First-principles data

When Mg/Ta co-doped orthorhombic Pbcn Hf0.5Zr0.5O2 with 6.25% Mg and 12.5% Ta on the cation sites (stress-free, one quasi-random Hf13Zr13Ta4Mg2O64 cell) is calculated with HSE06 on r2SCAN+rVV10 geometries (remark: not checked against measurements), the total energy relative to the ferroelectric orthorhombic phase (Pca21) is -7.1 meV per formula unit.

When Mg/W co-doped orthorhombic Pbcn HfO2 with 6.25% Mg and 6.25% W on the cation sites (stress-free, one quasi-random Hf28Mg2W2O64 cell) is calculated with DFT (LDA) (remark: not checked against measurements), the total energy relative to the ferroelectric orthorhombic phase (Pca21) is 94.2 meV per formula unit.

When antipolar orthorhombic (Pbca) HfO2 with Tb on 6.25% of the cation sites and compensating vacancies on 1.56% of the O sites (stress-free, one quasi-random Hf30Tb2O63 cell) is calculated with DFT-PBEsol (remark: not checked against measurements), the total energy relative to the ferroelectric orthorhombic phase (Pca21) is -11.2 meV per formula unit.

When germanium-doped Hf0.25Zr0.75O2, antipolar orthorhombic phase (Pbca), dopant concentration 3.12% of cation sites (stress-free, one quasi-random Zr24Hf7GeO64 cell) is calculated with r2SCAN+rVV10 (remark: not checked against measurements), the total energy relative to the ferroelectric orthorhombic phase (Pca21) is -0.6 meV per formula unit.

When Y,V co-doped antipolar orthorhombic Pbca ZrO2 with 3.12% Y and 3.12% V on the cation sites (stress-free, one quasi-random Zr30YVO64 cell) is calculated with DFT-r2SCAN (remark: not checked against measurements), the total energy relative to the ferroelectric orthorhombic phase (Pca21) is 1.2 meV per formula unit.

We ran DFT (LDA) on thulium-doped HfO2, antipolar orthorhombic phase (Pbca), 12.5% of cation sites doped, 3.12% of oxygen sites vacant as compensation (stress-free, one quasi-random Hf28Tm4O62 cell) (remark: not checked against measurements) and found that its total energy relative to the ferroelectric orthorhombic phase (Pca21) is -3.2 meV per formula unit.

We ran DFT-r2SCAN on monoclinic (P21/c) ZrO2 with Y on 12.5% of the cation sites and W on 6.25% of the cation sites (stress-free, one quasi-random Zr26Y4W2O64 cell) (remark: not checked against measurements) and found that its total energy relative to the ferroelectric orthorhombic phase (Pca21) is -40.3 meV per formula unit.

We ran r2SCAN+rVV10 on Sc/W co-doped orthorhombic Pbcn HfO2 with 12.5% Sc and 6.25% W on the cation sites (stress-free, one quasi-random Hf26Sc4W2O64 cell) (remark: not checked against measurements) and found that its total energy relative to the ferroelectric orthorhombic phase (Pca21) is 33.1 meV per formula unit.

When t-phase (P42/nmc) Hf0.5Zr0.5O2 with La and Gd dopants on 6.25% and 6.25% of the cation sites and compensating vacancies on 3.12% of the O sublattice (stress-free, one quasi-random Hf14Zr14La2Gd2O62 cell) is calculated with DFT (LDA) (remark: the same calculation in r2SCAN+rVV10 missed its lab check), the total energy relative to the ferroelectric orthorhombic phase (Pca21) is -34.1 meV per formula unit.

We ran DFT-PBEsol on P42/nmc tetragonal Hf0.25Zr0.75O2, Ca on 6.25% of cation sites, compensating O vacancies on 3.12% of O sites (stress-free, one quasi-random Zr23Hf7Ca2O62 cell) (remark: the same calculation in r2SCAN+rVV10 missed its lab check; the tetragonal cell is distorted, and is tetragonal only on average) and found that its total energy relative to the ferroelectric orthorhombic phase (Pca21) is -24.5 meV per formula unit.

We ran DFT-PBEsol on antipolar orthorhombic (Pbca) HfO2 with Mg on 3.12% of the cation sites and Nb on 6.25% of the cation sites (stress-free, one quasi-random Hf29Nb2MgO64 cell) (remark: not checked against measurements) and found that its total energy relative to the ferroelectric orthorhombic phase (Pca21) is -15.8 meV per formula unit.

We ran DFT (LDA) on cation-anion co-doped HfO2 (Y on 3.12% of metal sites, H on 1.56% of anion sites) in the antipolar orthorhombic Pbca phase (stress-free, one quasi-random Hf31YO63H cell) (remark: not checked against measurements) and found that its total energy relative to the ferroelectric orthorhombic phase (Pca21) is -16.2 meV per formula unit.

When ZrO2, tetragonal, S.G. P42/nmc, cation sites 3.12% Sr and 3.12% W (stress-free, one quasi-random Zr30SrWO64 cell) is calculated with r2SCAN+rVV10 (remark: this method missed its lab check), the total energy relative to the ferroelectric orthorhombic phase (Pca21) is 8.3 meV per formula unit.

When Hf0.5Zr0.5O2 with the monoclinic P21/c structure and dual cation substitution by Ba (3.12%) and Ta (6.25%) (stress-free, one quasi-random Zr15Hf14Ta2BaO64 cell) is calculated with DFT-r2SCAN (remark: not checked against measurements), the total energy relative to the ferroelectric orthorhombic phase (Pca21) is -46.9 meV per formula unit.

When ZrO2, tetragonal, S.G. P42/nmc, cation sites 3.12% Ba and 3.12% Mo (stress-free, one quasi-random Zr30BaMoO64 cell) is calculated with HSE06 on r2SCAN+rVV10 geometries (remark: the same calculation in r2SCAN+rVV10 missed its lab check), the total energy relative to the ferroelectric orthorhombic phase (Pca21) is 1.0 meV per formula unit.

When antipolar orthorhombic (Pbca) ZrO2 with Y on 6.25% of the cation sites and W on 3.12% of the cation sites (stress-free, one quasi-random Zr29Y2WO64 cell) is calculated with r2SCAN+rVV10 (remark: not checked against measurements), the total energy relative to the ferroelectric orthorhombic phase (Pca21) is -14.5 meV per formula unit.

We ran DFT (LDA) on P21/c ZrO2 co-doped with 6.25% Al on the cation sublattice and 3.12% Cl on the anion sublattice (stress-free, one quasi-random Zr30Al2O62Cl2 cell) (remark: not checked against measurements) and found that its total energy relative to the ferroelectric orthorhombic phase (Pca21) is -35.0 meV per formula unit.

We ran DFT-r2SCAN on antipolar orthorhombic (Pbca) ZrO2 with Y on 3.12% of the cation sites and Cl on 1.56% of the anion sites (stress-free, one quasi-random Zr31YO63Cl cell) (remark: not checked against measurements) and found that its total energy relative to the ferroelectric orthorhombic phase (Pca21) is -12.1 meV per formula unit.

When ZrO2, tetragonal, S.G. P42/nmc, cation sites 3.12% Sc and 3.12% V (stress-free, one quasi-random Zr30ScVO64 cell) is calculated with DFT-PBEsol (remark: the same calculation in r2SCAN+rVV10 missed its lab check), the total energy relative to the ferroelectric orthorhombic phase (Pca21) is 3.2 meV per formula unit.

We ran DFT-PBEsol on P42/nmc tetragonal Hf0.25Zr0.75O2, Sr on 6.25% of cation sites, compensating O vacancies on 3.12% of O sites (stress-free, one quasi-random Zr23Hf7Sr2O62 cell) (remark: the same calculation in r2SCAN+rVV10 missed its lab check; the tetragonal cell is distorted, and is tetragonal only on average; nearer to cubic than to tetragonal) and found that its total energy relative to the ferroelectric orthorhombic phase (Pca21) is -27.3 meV per formula unit.

We ran r2SCAN+rVV10 on Y/V co-doped orthorhombic Pbcn HfO2 with 6.25% Y and 6.25% V on the cation sites (stress-free, one quasi-random Hf28Y2V2O64 cell) (remark: not checked against measurements) and found that its total energy relative to the ferroelectric orthorhombic phase (Pca21) is 35.9 meV per formula unit.

When HfO2 with the monoclinic P21/c structure and dual cation substitution by Y (12.5%) and Mo (6.25%) (stress-free, one quasi-random Hf26Y4Mo2O64 cell) is calculated with r2SCAN+rVV10 (remark: not checked against measurements), the total energy relative to the ferroelectric orthorhombic phase (Pca21) is -29.1 meV per formula unit.

We ran DFT (LDA) on Ge,Ce co-doped antipolar orthorhombic Pbca ZrO2 with 3.12% Ge and 3.12% Ce on the cation sites (stress-free, one quasi-random Zr30GeCeO64 cell) (remark: not checked against measurements) and found that its total energy relative to the ferroelectric orthorhombic phase (Pca21) is 1.8 meV per formula unit.

When Ga-doped orthorhombic Pbcn Hf0.75Zr0.25O2 with 12.5% of cation sites doped and charge-compensating O vacancies on 3.12% of O sites (stress-free, one quasi-random Hf21Zr7Ga4O62 cell) is calculated with HSE06 on r2SCAN+rVV10 geometries (remark: not checked against measurements), the total energy relative to the ferroelectric orthorhombic phase (Pca21) is 11.4 meV per formula unit.

When antipolar orthorhombic (Pbca) HfO2 with S on 1.56% of the anion sites (stress-free, Hf32O63S cell) is calculated with DFT-PBEsol (remark: not checked against measurements), the total energy relative to the ferroelectric orthorhombic phase (Pca21) is -18.6 meV per formula unit.

We ran HSE06 on r2SCAN+rVV10 geometries on Hf0.5Zr0.5O2, tetragonal, S.G. P42/nmc, cation sites 9.38% Y and 9.38% V (stress-free, one quasi-random Hf13Zr13Y3V3O64 cell) (remark: the same calculation in r2SCAN+rVV10 missed its lab check; the polar phase is strongly distorted) and found that its total energy relative to the ferroelectric orthorhombic phase (Pca21) is -25.7 meV per formula unit.

We ran DFT-r2SCAN on yttrium-doped Hf0.75Zr0.25O2, antipolar orthorhombic phase (Pbca), 12.5% of cation sites doped, 3.12% of oxygen sites vacant as compensation (stress-free, one quasi-random Hf21Zr7Y4O62 cell) (remark: not checked against measurements) and found that its total energy relative to the ferroelectric orthorhombic phase (Pca21) is -1.4 meV per formula unit.

When antipolar orthorhombic (Pbca) Hf0.75Zr0.25O2 with Al on 12.5% of the cation sites and compensating vacancies on 3.12% of the O sites (stress-free, one quasi-random Hf21Zr7Al4O62 cell) is calculated with DFT-PBEsol (remark: not checked against measurements), the total energy relative to the ferroelectric orthorhombic phase (Pca21) is 0.2 meV per formula unit.

We ran r2SCAN+rVV10 on Hf0.5Zr0.5O2, tetragonal, S.G. P42/nmc, cation sites 3.12% Ga and 3.12% P (stress-free, one quasi-random Hf15Zr15GaPO64 cell) (remark: this method missed its lab check) and found that its total energy relative to the ferroelectric orthorhombic phase (Pca21) is -28.8 meV per formula unit.

We ran r2SCAN+rVV10 on P42/nmc tetragonal HfO2, Pr on 12.5% of cation sites, compensating O vacancies on 3.12% of O sites (stress-free, one quasi-random Hf28Pr4O62 cell) (remark: this method missed its lab check; the polar phase is strongly distorted; the tetragonal cell is distorted, and is tetragonal only on average) and found that its total energy relative to the ferroelectric orthorhombic phase (Pca21) is -10.7 meV per formula unit.

We ran DFT-r2SCAN on C-doped antipolar Pbca ZrO2 (3.12% of anion sites) with charge-compensating vacancies on 3.12% of the O sites (stress-free, Zr32C2O60 cell) (remark: not checked against measurements) and found that its total energy relative to the ferroelectric orthorhombic phase (Pca21) is -3.4 meV per formula unit.

We ran DFT (LDA) on HfO2, antipolar o-phase (Pbca), Ca on 3.12% of cation sites, 1.56% of O sites vacant for charge compensation and another 3.12% of O sites vacant without compensation (stress-free, one quasi-random Hf31CaO61 cell) (remark: not checked against measurements) and found that its total energy relative to the ferroelectric orthorhombic phase (Pca21) is -15.5 meV per formula unit.